## ilmenite-type ZnGeO3, (0001) biaxial strain, ε = +1.2%
DSH results
calculated band gap: 5.48 eV

## RbHI2 [I4/mcm, tetragonal]
DFT (r2SCAN) results
E_form: -1.00 eV/atom